Computed values

We ran DFT (PBEsol) on MgSrSe2 in R-3m (biaxially strained by -2.25% in the (0001) plane, cell otherwise fixed) and found that its ⟨dNN⟩ is 2.811 Å, its smallest first-neighbour distance of magnesium is 2.746 Å and its largest Mg–ligand distance in the first coordination shell is 2.746 Å.
When BaAg4SrO4 in C2 is calculated with r2SCAN+rVV10, the electron effective mass is 0.98 m_e.
Experiment gives unstrained TiSrO3 (cubic perovskite, Pm-3m) a smallest direct gap of 3.75 eV (Γ-Γ). When cubic TiSrO3 (uniaxial strain ∥ [001]: -0.5%) is calculated with B3LYP, the theoretical lowest direct bandgap is 3.913 eV.
When MgZnSn2O6 in R3 is calculated with DFT (PBE), the volumetric mass density is 5.951 g/cm³, the ⟨dNN⟩ is 2.056 Å, the a-axis length is 5.347 Å, the c is 14.30 Å and the average Mg-site bond length (6 nearest neighbors) is 2.148 Å.
When CrTi4NbN6 in P-3m1 is calculated with DFT (PBEsol), the a-axis length is 2.989 Å, the c is 14.52 Å, the volumetric mass density is 6.213 g/cm³ and the ⟨dNN⟩ is 2.094 Å.
We ran GFN1-xTB (tight binding) on Al3P2As in P3m1 and found that its volume per atom is 21.5 A^3/atom.
When Zn3S2Se in C222 (uniaxial strain ∥ [010]: +2.4%) is calculated with Stillinger-Weber (force field) (remark: doubtful: it relaxed to a cell whose proportions differ from the given one's by over 8%), the elastic strain energy is 0.985 meV atom⁻¹ and the tension-positive uniaxial stress is 0.644 GPa.
When Ag in Fm-3m (at 4 GPa) is calculated with DFT (PBE), the average DOS within approximately ±0.2 eV of the Fermi level is 0.267 states/eV per atom and the mean carrier speed at the Fermi energy is 14.13 10⁵ m/s.